Calculated properties

With MACE-MPA-0 (machine-learned potential), we obtain for cubic strontium stannate a polycrystalline longitudinal sound velocity of 6.456 km s⁻¹, a transverse sound velocity v_t of the polycrystalline aggregate of 3.748 km s⁻¹ and a Θ_D (elastic) of 515.3 K.
With DFT (LDA), we obtain for face-centered cubic copper (remark: doubtful) a polycrystalline longitudinal sound velocity of 5.376 km s⁻¹, a transverse sound velocity v_t of the polycrystalline aggregate of 2.578 km s⁻¹ and a Θ_D (elastic) of 389.2 K. Experimentally, it has a longitudinal speed of sound of 5010 m/s (298 K, rolled), a transverse speed of sound of 2.27 km/s (298 K) and a Debye temperature of 315 K (3-layer polytype, calorimetric, fitted where Cm = half of 3R).
With PET-OMat-S (machine-learned potential), we obtain for rock-salt barium selenide [Fm-3m, cubic] a polycrystalline longitudinal sound velocity of 3.619 km s⁻¹, a transverse sound velocity v_t of the polycrystalline aggregate of 2.076 km s⁻¹ and a Θ_D (elastic) of 205.3 K.
With GFN1-xTB (tight binding), we obtain for gallium arsenide [Fm-3m, cubic] (at the lattice parameters of InAs) a polycrystalline longitudinal sound velocity of 3.954 km s⁻¹, a transverse sound velocity v_t of the polycrystalline aggregate of 1.786 km s⁻¹ and a Θ_D (elastic) of 222.8 K. As measured, unstrained GaAs (F-43m) has a longitudinal speed of sound of 5.24 km/s and a transverse speed of sound of 3.35 km/s (single crystal, 300 K, piezoelectrically active shear mode). As measured, unstrained GaAs (zincblende, F-43m) has a Debye temperature of 345 K (0 K, from elastic constants).
Calculations on NaSb2 [Fd-3m, cubic] with PET-OMAD-S (machine-learned potential) yield a polycrystalline longitudinal sound velocity of 3.279 km s⁻¹, a transverse sound velocity v_t of the polycrystalline aggregate of 1.518 km s⁻¹ and a Θ_D (elastic) of 165.3 K.
Calculations on B3 aluminum phosphide with DFT-PBEsol yield a polycrystalline longitudinal sound velocity of 7.932 km s⁻¹, a transverse sound velocity v_t of the polycrystalline aggregate of 4.412 km s⁻¹ and a Θ_D (elastic) of 534.7 K. Measurements on AlP (F-43m) find a Debye temperature of 687 K (300 K).
Calculations on NaNi4Sb12 [Im-3, cubic] with PET-OMat-S (machine-learned potential) yield a polycrystalline longitudinal sound velocity of 4.001 km s⁻¹, a transverse sound velocity v_t of the polycrystalline aggregate of 2.036 km s⁻¹ and a Θ_D (elastic) of 237.0 K.
Calculations on fluorite-type platinum dialuminide [Fm-3m, cubic] with PET-MAD-S 1.6 (machine-learned potential) yield a polycrystalline longitudinal sound velocity of 4.620 km s⁻¹, a transverse sound velocity v_t of the polycrystalline aggregate of 2.039 km s⁻¹ and a Θ_D (elastic) of 265.3 K.
With EAM (force field), we obtain for AgMo7 [Im-3m, cubic] a polycrystalline longitudinal sound velocity of 5.962 km s⁻¹, a transverse sound velocity v_t of the polycrystalline aggregate of 3.266 km s⁻¹ and a Θ_D (elastic) of 430.8 K.
Calculations on CdSe [Fm-3m] (started as rocksalt) with PBE+D3(BJ) yield a polycrystalline longitudinal sound velocity of 3.961 km s⁻¹, a transverse sound velocity v_t of the polycrystalline aggregate of 2.103 km s⁻¹ and a Θ_D (elastic) of 247.6 K. Experiment gives CdSe (P63mc) a longitudinal speed of sound of 3.86 km/s (300 K), a transverse speed of sound of 1.59 km/s and a Debye temperature of 180 K.
With PET-OMat-S (machine-learned potential), we obtain for rock-salt yttrium monoselenide [Fm-3m, cubic] a polycrystalline longitudinal sound velocity of 4.095 km s⁻¹, a transverse sound velocity v_t of the polycrystalline aggregate of 1.713 km s⁻¹ and a Θ_D (elastic) of 200.0 K.
Calculations on Al3PAs2 [Imm2, orthorhombic] with DFT (LDA) yield a polycrystalline longitudinal sound velocity of 6.422 km s⁻¹, a transverse sound velocity v_t of the polycrystalline aggregate of 3.652 km s⁻¹ and a Θ_D (elastic) of 434.6 K.
Calculations on FeRu [Pm-3m] with MACE-MPA-0 (machine-learned potential) yield a polycrystalline longitudinal sound velocity of 5.797 km s⁻¹, a transverse sound velocity v_t of the polycrystalline aggregate of 3.064 km s⁻¹ and a Θ_D (elastic) of 433.5 K.
With GFN1-xTB (tight binding), we obtain for TiGa3N4 [Pm-3m] a polycrystalline longitudinal sound velocity of 5.798 km s⁻¹, a transverse sound velocity v_t of the polycrystalline aggregate of 3.412 km s⁻¹ and a Θ_D (elastic) of 523.4 K.
With PET-MAD-S 1.6 (machine-learned potential), we obtain for gallium bismuthide [F-43m, cubic] (at the lattice parameters of GaSb) a polycrystalline longitudinal sound velocity of 3.510 km s⁻¹, a transverse sound velocity v_t of the polycrystalline aggregate of 1.747 km s⁻¹ and a Θ_D (elastic) of 190.1 K.
Calculations on Al3PAsSb [Imm2, orthorhombic] with DFT-PBEsol yield a polycrystalline longitudinal sound velocity of 5.747 km s⁻¹, a transverse sound velocity v_t of the polycrystalline aggregate of 3.202 km s⁻¹ and a Θ_D (elastic) of 368.4 K.